PbMg2Se2Te (Immm), +2.25% uniaxial strain along [001] / B3PW91 / calculated smallest direct gap 2.032 eV
C6H4F4Br2As2 (P-1) / RS-DDH / calculated smallest direct gap 4.337 eV
C8H18N4O6 (P2_1/c, No. 14), at 2 GPa / r2SCAN+rVV10 / calculated smallest direct gap 3.905 eV
AuBiTe (C2/c), +2.4% biaxial strain in the (001) plane, other dimensions held / PBEsol0 / calculated smallest direct gap 1.367 eV / energy relative to the unstrained cell 8.860 meV/atom / mean in-plane stress, positive in tension 1.924 GPa